Simulation summary

When an aluminum-for-yttrium substitution ($\mathrm{Al_{Y}}$) in cubic yttrium oxide (charge +2, spin 1, on the Y site with 6 O at a mean 2.28 Å, about C2 symmetry, nucleus: O with 4 Y at 2.22 to 2.38 Å, 2.74 Å from the atom with the most spin, mean of 2 alike) is calculated with r²SCAN on HSE06 geometries, the net spin on the atom (in its Voronoi cell) is 0.104 electrons.
When a Si dangling bond (backed by two O and one Si) near the interface of SiO2 on Si(001) (model 2) (0.9 Å into the amorphous SiO2 from interface 1, total charge 0, reaction: Si-H + NH3 → Si-NH2 + H2) is calculated with r²SCAN+rVV10 (remark: one path at one site in one model; not checked against measurements), the energy of the initial state relative to the neutral passivated site alone and NH3 in the gas is -0.43 eV, the energy of the transition state relative to the neutral passivated site alone and NH3 in the gas is 0.77 eV and the energy of the final state relative to the neutral passivated site alone and NH3 in the gas is 0.02 eV.
We ran r²SCAN+rVV10 on a surface F atom (bonded to Hf; 1.8 Å below the adsorbate-free surface's top heavy atom) beside intact adsorbed Mo(CO)6 on amorphous HfO2 with 6.7 F per nm² (coverage 0.84 per nm²) (remark: one small patch, and a learned potential made the glass; the surface is metastable, as it has a lower form) and found that its bond length F-Hf is 1.96 Å.
When single Nb atom on Se-deficient freestanding monolayer 1T-HfSe$_{2}$, with a closest pair of Se atoms removed from the top and bottom surfaces is calculated with HSE06+rVV10 on r²SCAN+rVV10 geometries (remark: the same calculation in r2SCAN+rVV10 missed its lab check; the empty opening is metastable), the binding energy (at its deepest site, against the free atom, positive if bound) is 5.19 eV, the energy relative to the free atom (at the transition state for passing through) is -3.75 eV, the energy relative to an adatom on the pristine sheet (at its deepest site) is -1.05 eV and the energy relative to an adatom on the pristine sheet (at the transition state for passing through) is 0.39 eV.
When dissociative ionization of gas-phase GaCl$_{2}$(hmds) via e⁻ + GaCl$_{2}$(hmds) → GaCl$_{2}$ + hmds⁺ (rearranged isomer) + 2 e⁻ (hmds: bis(trimethylsilyl)amido) is calculated with B2GP-PLYP-D3(BJ)//ωB97X-D3(BJ) (remark: not checked against measurements), the thermochemical threshold energy at 0 K is 9.66 eV.
When the band of the O-H stretch of hydrogen-bonded OH bonded to Ge (the lower in wavenumber of 2 such; one mode per cell) at the reacting site after the step Ge-O-H* + Hf(NMe2)4 → Ge-O-Hf(NMe2)3* + HNMe2 (earlier: GeCl4 binds at O-H and loses Cl as HCl, then H2O replaces the grafted group's Cl with OH, releasing HCl (three times)) on (101)-oriented alpha-cristobalite SiO$_{2}$ with 4.9 Q3 Si-OH surface sites per nm² (1.6 nm² cell) is calculated with rev-vdW-DF2 (remark: not checked against measurements; the product may have lower forms), the infrared intensity (per cell, field normal to the surface) is 140 km/mol.
When a silicon-for-selenium substitution ($\mathrm{Si_{Se}}$) in alpha-germanium selenide (space group Pnma, orthorhombic) is calculated with DD-RSH-CAM, the distance from the Si atom to its nearest neighbour, Se (charge +2) is 2.38 Å and the displacement of the Si atom from the lattice site (charge +2) is 1.12 Å.
We ran PBEsol on HSE06 geometries on an oxygen vacancy defect paired with a magnesium-for-hafnium substitution ($\mathrm{v_{O}}$–$\mathrm{Mg_{Hf}}$) in HZO (HfZrO$_{4}$) (space group Pc, monoclinic) (polar orthorhombic phase, Hf and Zr in alternate (001) planes, charge -1, spin 1/2, on the O site with 2 Hf and 1 Zr at a mean 2.11 Å, about C1 symmetry, nucleus: Mg with 5 O at 2.09 to 2.19 Å, part of the defect, 3.97 Å from the atom with the most spin) and found that its quadrupole coupling eQVzz/h of ²⁵Mg is -7.09 MHz and its net spin on the atom (in its Voronoi cell) is 0.108 electrons.
When an O atom (bonded to 1 Si at 1.71 Å and 3 Hf at 2.26 to 2.33 Å; 2.0 Å into the amorphous HfO2 from the SiO2/HfO2 interface nearest the channel's upper face) in a stack of HfO2/SiO2 on Si0.5Ge0.5(001) strained to Si is calculated with HSE06 ΔSCF (remark: atoms' shifts narrowly missed their lab check; one small model of the interface; the alloy is an ordered stand-in; includes this model's interface dipole), the core-level O 1s binding-energy shift (relative to the mean line inside the amorphous SiO2 on the channel's upper face) is -0.28 eV.
When the reaction Ir(MeCp)(cod)* → Ir(MeCp)* + cod* on Ir(100) (cod: 1,5-cyclooctadiene) is calculated with RPBE//rev-vdW-DF2 (remark: this method puts whole depositions too far uphill), the reaction energy (each species adsorbed separately) is -2.76 eV.
When the reaction AlH(CH$_{3}$)$_{2}$* → Al(CH$_{3}$)$_{2}$* + H* on Al-terminated RuAl(100) precovered with 3.1 (Cp) per nm² (1.61 nm² cell) is calculated with RPBE//rev-vdW-DF2 (remark: this method puts whole depositions too far uphill; an adsorbed state may be short-lived), the reaction energy (each species adsorbed separately) is -0.08 eV.
When the reaction CH2CH2I* + O* → CH2ICH* + OH* on W(110) is calculated with harmonic transition-state theory on r²SCAN+rVV10//rev-vdW-DF2 (remark: the same calculation in rev-vdW-DF2 missed its lab check on barriers; the path's real top is probably higher; only an estimate, as no saddle converged), the log10 of the forward rate constant in s⁻¹ (200 °C, per site at unit coverages) is 1.1, the log10 of the forward rate constant in s⁻¹ (300 °C, per site at unit coverages) is 3.3 and the log10 of the forward rate constant in s⁻¹ (400 °C, per site at unit coverages) is 4.9.
When a gain peak (mostly the symmetric C-H stretch of CH3 bonded to C) in the infrared difference spectrum (after less before, reacting groups only, field normal to the surface, 20 cm-1 line width) of the step Si-H* + Hf(MeCp)2Me(OMe) → Si-Hf(MeCp)2(OMe)* + CH4 on Si(100)-(2×1)-H phase with all dimers doubly occupied as H–Si–Si–H (1.2 nm² cell) is calculated with r²SCAN+rVV10 (remark: not checked against measurements; the product may have lower forms), the infrared intensity gained (per cell, as that of one line of the same height) is 30 km/mol.
We ran r²SCAN+rVV10 on the etch step H(g) → H (on the site's neighbour Ge), with the surface's Ge-Ge parted (the first reaction of H• near the Ge-Ge back bond of (*Ge)3GeF) on fluorine-terminated germanium (111) with one Ge-F bond per top-layer atom (1.25 nm² cell) (remark: a state is metallic, and so sensitive to the k-mesh) and found that its change in the cell's outward dipole (with the products adsorbed, from the surface before the step) is 0.14 e Å.
We ran optB88-vdW//rev-vdW-DF2 on the reaction TaBr5* → TaBr4* + Br* on Si-terminated TaSi2(10-12) precovered with 3.9 N(CH3)2 per nm² (1.53 nm² cell) (remark: the same calculation in rev-vdW-DF2 missed its lab check on clean surfaces' barriers; the surface itself rearranges; it binds differently on the clean surface) and found that its energy of the transition state less that on the clean surface, both relative to the gas is 1.58 eV.
When (CH3)3CNH2 adsorbed on Pt(111) is calculated with rev-vdW-DF2 (remark: this method missed its lab check), the adsorption energy (negative if bound) is -1.56 eV and the formation energy (against CH4(g), NH3(g) and H2(g)) is 1.04 eV.